Computed values

1. La2Rh4PtSn3 (space group P-4m2): r²SCAN states at the Fermi level 0.59 per eV per atom
2. Rh5Ir3 (space group Pmm2): r²SCAN states at the Fermi level 1.09 per eV per atom
3. tetragonal La3Ag intermetallic (space group No. 123): r²SCAN states at the Fermi level 1.34 per eV per atom
4. hexagonal Sc6NbTe2 (scandium niobium telluride) (space group No. 189): r²SCAN states at the Fermi level 0.86 per eV per atom